TASK run on an O vacancy with 2 Al in place of 2 Hf beside it near the interface of amorphous HfO2 on amorphous SiO2, 1.2 Å into the amorphous HfO2 from interface 1 (remark: one site in one model; one charge is only metastable; the glass itself may hold the carrier; a nearby site is lower; a lower state of another sort isn't counted; includes a wider rearrangement of the stack; the same calculation in HSE06 missed its lab check) finished: Et − Ev (0/-1), a-HfO2 = 5.91 eV